Calculated properties

Crystal	Space group	System	Method	Result
Pd2B	Pnnm	(110) surface, 13.8 Å film	HSE06	density of states within about 0.2 eV of the Fermi energy 0.224 states/eV per atom
VZn3Ga3 intermetallic	R-3m	zinc-site nickel (Ni_Zn), 1 in 12	HSE06	energy of substitution -0.5 eV